DFT results

Compound; Case; Theory; Remark; Franck–Condon relaxation energy in charge state +1 after a vertical transition from charge state 0 [eV]; Huang-Rhys parameter for charge state +1, from the relaxed geometry of charge state 0; ħΩ (charge +1, +1/0 configuration coordinate) [meV]; ħΩ (charge 0, +1/0 configuration coordinate) [meV]
baddeleyite-type hafnium oxide; bromine atom occupying an oxygen lattice site (BrO), O site with 3 Hf ligands, mean bond length 2.08 Å, net spin moment 0 μB when the charge is +1 and 1 μB when it is 0; DD-r²SCAN; such values missed their lab check; 1.06; 28; 32; 29